Calculated properties

As2Ba2MnNNi [P1] (moments aligned in the same direction) was studied in r²SCAN (remark: doubtful), where its volume equals 22.0 Å3/atom.
AgGaHg2Te4 [I-42m] was studied in GGA-PBEsol, where its volume equals 32.2 Å3/atom.
Mo3Nb3W [Fmm2] (-1.5% [010] uniaxial strain) was studied in r²SCAN, where its volume equals 16.5 Å3/atom.
Within GGA-PBEsol, GeSi2Sn3 [I-4m2] (remark: doubtful: it relaxed to a cell whose proportions differ from the given one's by over 8%) is found to have a volume of 27.4 Å3/atom.
CdPb5Se3Te3 [P3m1] was studied in r²SCAN, where its volume equals 30.9 Å3/atom.
Within r²SCAN, As3Ca7O2 [I4/mmm] is found to have a volume of 21.7 Å3/atom.
Ba2OSe3Si [P2_1/m] was studied in r²SCAN, where its volume equals 30.6 Å3/atom.
Al4BrClI2Se4 [P1] was studied in r2SCAN+D3(BJ), where its volume equals 30.1 Å3/atom.
Within SevenNet-0 (machine-learned potential), GeO6ScTa [P4_2nm] is found to have a volume of 11.3 Å3/atom.
Within SevenNet-l3i5 (machine-learned potential), AgCNSe [Pnnm] (-2.4% biaxial strain in the (010) plane) is found to have a volume of 23.4 Å3/atom.
PdPt2Se6 [P-31c] was studied in rVV10, where its volume equals 21.7 Å3/atom.
Cd2S3SeZn2 [P4/mmm] was studied in MACE-MPA-0 (machine-learned potential), where its volume equals 19.6 Å3/atom.
Pb2CdSnS4 [R-3m] was studied in r2SCAN+SOC, where its volume equals 24.4 Å3/atom.
Within HSE06+D3, Bi3Sb2ScSe9 [P3m1] is found to have a volume of 27.7 Å3/atom.
W3VCrN5 [R3m] was studied in GGA-PBEsol (remark: not the ground state), where its volume equals 9.4 Å3/atom.
Ni4Re [I4/m] was studied in PET-OMat-S (machine-learned potential), where its volume equals 11.5 Å3/atom.